compound; space group; case; method; remark; result
RuCuO3; R-3; on the lattice of FeCuO3; PBEsol+DMFT; -; "largest lasting moment of a d shell in the paramagnet 0.559 μB; largest instantaneous moment of a d shell 1.638 μB; mass enhancement of the quasiparticles 2.034"
H4MnO2F2; C2/m; on the lattice of H4CuO2F2; PBEsol+DMFT; -; "largest lasting moment of a d shell in the paramagnet 4.879 μB; largest instantaneous moment of a d shell 4.891 μB"
Mn₅Ga; Cmmm, orthorhombic; -; PBEsol+DMFT; -; "largest lasting moment of a d shell in the paramagnet 2.770 μB; largest instantaneous moment of a d shell 3.118 μB"
Ti₃Cu₄; I4/mmm, tetragonal; under biaxial strain of +1.2% in the (001) plane; PBEsol+DMFT; -; "largest lasting moment of a d shell in the paramagnet 0.369 μB; largest instantaneous moment of a d shell 1.699 μB; mass enhancement of the quasiparticles 1.331"
Co₇Al; Fm3̄m, cubic; -; PBEsol+DMFT; -; "largest lasting moment of a d shell in the paramagnet 0.576 μB; largest instantaneous moment of a d shell 1.597 μB; mass enhancement of the quasiparticles 1.866"
Y₂Ni₄AlSi₃; P4̄m2, tetragonal; under biaxial strain of -0.8% in the (001) plane; PBEsol+DMFT; -; "largest lasting moment of a d shell in the paramagnet 0.093 μB; largest instantaneous moment of a d shell 1.002 μB; mass enhancement of the quasiparticles 1.146"
Ir₂PtNi; P4/mmm, tetragonal; -; PBEsol+DMFT; -; "largest lasting moment of a d shell in the paramagnet 0.136 μB; largest instantaneous moment of a d shell 1.079 μB; mass enhancement of the quasiparticles 1.130"
CaMnO₂; P4/mmm, tetragonal; -; PBEsol+DMFT; not the ground state; "largest lasting moment of a d shell in the paramagnet 4.473 μB; largest instantaneous moment of a d shell 4.537 μB"